Computed values

At the the study of a defect (r2SCAN, against HSE06's band edges) level, a Pb-on-Bi substitution (Pb_Bi) in ScBi₃O₆ (space group R-3, #148) shows a defect formation enthalpy at mid-gap EF under the growth conditions most favourable to the defect of -0.02 eV.